Experiment gives the (110) surface of GaP (F-43m) a surface energy of 1.9 J/m² (zinc-blende, (110) face). GGA-PBE gives a (110) slab of cubic gallium monophosphide (15.4 Å slab) (remark: doubtful: it includes the strain energy of another functional's geometry) a surface energy of 0.76 J/m².
DFT-LDA predicts that a (11-20) slab of Ca2N (calcium subnitride) (R-3m, #166) (8.9 Å slab) (remark: doubtful: it includes the strain energy of another functional's geometry) has a surface energy of 0.96 J/m².
MEAM (force field) predicts that a (110) slab of CsCl-type nickel monoaluminide (12.1 Å slab) has a surface energy of 1.65 J/m².
GGA-PBE gives a (010) slab of VPtNi (Imm2, #44) (5.5 Å slab) a surface energy of 2.76 J/m².
GGA-PBEsol gives a (11-20) slab of PtTe (R-3m, #166) (7.9 Å slab) (remark: doubtful: it includes the strain energy of another functional's geometry) a surface energy of 0.94 J/m².
PET-OMAD-S (machine-learned potential) gives a (010) slab of ordered W0.5Mo0.5 (Pmm2, #25) (20.0 Å slab) a surface energy of 3.25 J/m².
PET-OMAD-S (machine-learned potential) gives a (100) slab of ordered Zr0.5Ti0.5GeSi (C2, #5) (6.6 Å slab) a surface energy of 1.66 J/m².
PET-OMat-S (machine-learned potential) predicts that a (010) slab of TiTaGe2 (Amm2, #38) (7.5 Å slab) (remark: doubtful) has a surface energy of 1.41 J/m².
GGA-PBE predicts that a (11-20) slab of ordered PbS0.5Se0.5 (R-3m, #166) (6.5 Å slab) has a surface energy of 0.52 J/m².
SevenNet-0 (machine-learned potential) predicts that a (110) slab of CoPtAl2 (P4/mmm, #123) (4.2 Å slab) has a surface energy of 1.65 J/m².
GGA-PBE predicts that a (101) slab of ThCr2Si2-type SrCo2P2 (10.6 Å slab) (remark: doubtful: it includes the strain energy of another functional's geometry) has a surface energy of 1.08 J/m².
r²SCAN predicts that a (001) slab of PdNiGeSi (P21, #4) (16.7 Å slab) (remark: doubtful: the cells may differ in a second way, such as a distortion that only some of them made, so their differences needn't come from the stated change) has a surface energy of 0.90 J/m².